First-principles data

Formula	System	Method	Remark	Result
4H-SiC	complex formed by silicon-site boron and carbon-site fluorine (B_Si–F_C), lowest-energy configuration for each charge state	hybrid DFT (HSE06)	not checked against measurements	minimum principal component of the elastic dipole tensor for q = 0 (positive = expansive) -19.2 eV; intermediate principal elastic dipole component, charge 0 (sign convention: positive = expansive) 5.4 eV; elastic dipole tensor, max. principal value (q = 0, > 0 for expansion) 7.5 eV
m-HfO2	complex formed by hafnium-site titanium and fluorine in an interstitial position (Ti_Hf–F_i), lowest-energy configuration for each charge state	hybrid DFT (HSE06)	the pair may not be bound; the supercell may bias an open shell's anisotropy; not checked against measurements	minimum principal component of the elastic dipole tensor, charge state -3, Fermi level at the valence band maximum (positive for expansion) 2.9 eV; intermediate principal value of the elastic dipole tensor (positive = expansive) for charge state -3, Fermi level at the VBM 5.5 eV; elastic dipole tensor, max. principal value (q = -3, E_F at VBM, > 0 for expansion) 14.4 eV